First-principles data

At the r2SCAN level, cubic MoRu<sub>3</sub> (Pm-3m) shows a calculated E<sub>g</sub> of 0.0 eV.